Simulation summary

Q: What does r2SCAN shifted to the HSE06 gap give for Ac1 O8 Rb3 Ta2 (space group P-3m1)?
A: The direct-transition absorption onset at α = 1 × 10⁴ cm⁻¹ is 6.26 eV, the calculated absorption onset energy minus bandgap is 0.72 eV, the direct-transition absorption onset at α = 10 × 10⁴ cm⁻¹ is 6.83 eV, the absorption coefficient at 589 nm from direct transitions is 0.00 per μm and the ideal solar cell efficiency for a 0.5 μm thick absorber with direct absorption only is 0.0 %.

Q: What does r2SCAN shifted to the HSE06 gap give for F6 K1 Rh1 Zn1 (space group Imma)?
A: The direct-transition absorption onset at α = 1 × 10⁴ cm⁻¹ is 3.96 eV, the calculated absorption onset energy minus bandgap is 0.27 eV, the direct-transition absorption onset at α = 10 × 10⁴ cm⁻¹ is 4.32 eV, the absorption coefficient at 589 nm from direct transitions is 0.00 per μm and the ideal solar cell efficiency for a 0.5 μm thick absorber with direct absorption only is 0.0 %.

Task: estimate the r2SCAN+rVV10 shifted to the HSE06 gap result for C10H16Cl6 (space group C2/c).
Answer: direct-transition absorption onset at α = 1 × 10⁴ cm⁻¹ 7.27 eV, calculated absorption onset energy minus bandgap 0.40 eV, direct-transition absorption onset at α = 10 × 10⁴ cm⁻¹ 7.46 eV, absorption coefficient at 589 nm from direct transitions 0.00 per μm and ideal solar cell efficiency for a 0.5 μm thick absorber with direct absorption only 0.0 %

Q: What does r2SCAN+rVV10 shifted to the HSE06 gap give for CsInCl2F2 (space group P4/mmm)?
A: The direct-transition absorption onset at α = 1 × 10⁴ cm⁻¹ is 5.44 eV, the calculated absorption onset energy minus bandgap is 0.36 eV, the direct-transition absorption onset at α = 10 × 10⁴ cm⁻¹ is 6.40 eV, the absorption coefficient at 589 nm from direct transitions is 0.00 per μm and the ideal solar cell efficiency for a 0.5 μm thick absorber with direct absorption only is 0.0 %.

Task: estimate the r2SCAN shifted to the HSE06 gap result for F5 Na2 O1 V1 (space group P1).
Answer: direct-transition absorption onset at α = 1 × 10⁴ cm⁻¹ 5.15 eV, calculated absorption onset energy minus bandgap 0.18 eV, direct-transition absorption onset at α = 10 × 10⁴ cm⁻¹ 6.06 eV, absorption coefficient at 589 nm from direct transitions 0.00 per μm and ideal solar cell efficiency for a 0.5 μm thick absorber with direct absorption only 0.0 %

Q: What does r2SCAN+rVV10 shifted to the HSE06 gap give for Br5 Ca2 Cs1 (space group Immm)?
A: The direct-transition absorption onset at α = 1 × 10⁴ cm⁻¹ is 5.72 eV, the calculated absorption onset energy minus bandgap is 0.52 eV, the direct-transition absorption onset at α = 10 × 10⁴ cm⁻¹ is 5.97 eV, the absorption coefficient at 589 nm from direct transitions is 0.00 per μm and the ideal solar cell efficiency for a 0.5 μm thick absorber with direct absorption only is 0.0 %.

Q: What does r2SCAN shifted to the HSE06 gap give for Na2Sc2NpS6 (space group C2/m)?
A: The direct-transition absorption onset at α = 1 × 10⁴ cm⁻¹ is 3.14 eV, the calculated absorption onset energy minus bandgap is 0.23 eV, the direct-transition absorption onset at α = 10 × 10⁴ cm⁻¹ is 3.74 eV, the absorption coefficient at 589 nm from direct transitions is 0.00 per μm and the ideal solar cell efficiency for a 0.5 μm thick absorber with direct absorption only is 3.0 %.

Task: estimate the r2SCAN+U shifted to the HSE06 gap result for Cl4 I1 Na1 U1 (space group C2/m).
Answer: direct-transition absorption onset at α = 1 × 10⁴ cm⁻¹ 3.29 eV, calculated absorption onset energy minus bandgap 0.28 eV, direct-transition absorption onset at α = 10 × 10⁴ cm⁻¹ 4.81 eV, absorption coefficient at 589 nm from direct transitions 0.00 per μm and ideal solar cell efficiency for a 0.5 μm thick absorber with direct absorption only 2.0 %